Simulation summary

formula & space group & system & theory & remark & bulk modulus [GPa] \\
\hline
Sr2OsRhO6 & R-3 & - & CHGNet 0.3.0 (machine-learned potential) & - & 135 \\
InAl3NAs3 & Pmm2 & - & MACE-MPA-0 (machine-learned potential) & - & 84 \\
monoclinic SrClI & C2/m, no. 12 & - & r2SCAN+D3(BJ) & - & 23 \\
cubic RbVN2 & Fd-3m, no. 227 & in the CsVN2 lattice & r2SCAN & - & 103 \\
AlGaN2 & P3m1 & - & PET-OMAD-S (machine-learned potential) & - & 188 \\
monoclinic Mg3ZnHf4Co6 & Pm, no. 6 & - & PET-OMat-S (machine-learned potential) & - & 109 \\
trigonal HfNb3C2P2 & P3m1, no. 156 & - & MACE-MPA-0 (machine-learned potential) & - & 224 \\
monoclinic BaCaMn4Sb4 & Pm, no. 6 & - & PET-OMat-S (machine-learned potential) & doubtful: it relaxed to a cell whose proportions differ from the given one's by over 8% & 40 \\
Ta3MoW2C3 & P3m1 & - & r2SCAN & - & 294 \\
HfSe2 & P63/mmc & - & r2SCAN+D3(BJ) & - & 38 \\
tetragonal InAg6Al & P4/mmm, no. 123 & - & SevenNet-l3i5 (machine-learned potential) & - & 89 \\
orthorhombic CrAg3Te4 & Ima2, no. 46 & - & PET-OMat-S (machine-learned potential) & - & 18 \\
tetragonal NiSbO4 & I4_1md, no. 109 & - & MACE-MPA-0 (machine-learned potential) & - & 148 \\
tetragonal HfTi4N5 & I4/mmm, no. 139 & - & PBEsol & - & 289 \\
trigonal HfZrCr4 & P-3m1, no. 164 & - & MACE-MPA-0 (machine-learned potential) & - & 187 \\
CuZnScSe3 & Cm & - & MACE-MPA-0 (machine-learned potential) & - & 49 \\